Calculated properties

Crystal	Symmetry	System	Theory	Remark	Result	measured
orthorhombic Ba$_2$NbSnO$_6$	Pmm2, orthorhombic	-	PBE	-	volume 15.0 Å³ per atom	-
argutite (GeO$_2$)	-	biaxial ε$_∥$ = -0.5%, (001) plane	PBEsol	-	calculated band gap 1.61 eV	unstrained GeO2 (rutile, P42/mnm): band gap = 4.6 eV
cubic GeMn$_2$O$_4$	Fd$\bar{3}$m, cubic	-	r2SCAN	not the ground state	highest spin moment of any atom 4.215 μ_B	-
trigonal PdNi$_2$	P$\bar{3}$m1, trigonal	under uniaxial strain of +2% in the [0001] direction	PBEsol	-	calculated band gap 0.00 eV	-